H2O_ad → OH_ad + H_ad on Al-terminated γ-TiAl (110) / rev-vdW-DF2 (remark: not checked against measurements) / ΔEr (each adsorbed species calculated separately): -1.29 eV
clean Ru(0001) surface, reaction HfI4 → HfI4* (between the inhibitors) at a full inhibitor layer of butanal (bound by butanal → C4H7O* + ½ H2; 3.8 per nm²), surface cell area 1.57 nm² / r2SCAN+rVV10 (remark: not checked against measurements; the inhibitors move aside, over an unknown barrier) / final-state energy with products adsorbed, relative to reactants at infinite separation: -2.58 eV
reaction Mo(CO)* → Mo* + CO* on Mo/N-terminated β-Mo2N(001) / rev-vdW-DF2 (remark: this method puts whole depositions too far uphill) / ΔEr (each adsorbed species calculated separately): 0.06 eV
CH3CHCHC(CH3)O(ads) → CH3CCHC(CH3)O(ads) + H(ads) on RhAl(110) with mixed Al/Rh termination / optB88-vdW//rev-vdW-DF2 (remark: not checked against measurements) / ΔEr (each adsorbed species calculated separately): 0.38 eV